Computed values

ordered Cd0.2Zn0.8Te (space group #156), (0001) biaxial strain, ε = -1% by PET-OMat-S (machine-learned potential) → strain energy 1.657 meV/atom, average in-plane stress (tensile positive) -0.868 GPa